Computed values

BaCaPI (space group Pmm2) by DFT (PBE) -> V/N 44.9 Å³/atom